1. monoclinic Ca2RuSbO6 (C2/m): MACE-MPA-0 (machine-learned potential) (remark: without LO-TO splitting) highest phonon wavenumber at q = 0 (without LO–TO splitting) 546 1/cm
2. tetragonal Ta2PdSb3 (P-4m2): BLYP (remark: without LO-TO splitting) highest phonon wavenumber at q = 0 (without LO–TO splitting) 176 1/cm
3. monoclinic GaN4 (C2/m): GGA-PBEsol (remark: without LO-TO splitting) highest phonon wavenumber at q = 0 (without LO–TO splitting) 1347 1/cm
4. monoclinic Ta8Nb2Pt (C2/m): PET-OMat-S (machine-learned potential) (remark: without LO-TO splitting) highest phonon wavenumber at q = 0 (without LO–TO splitting) 206 1/cm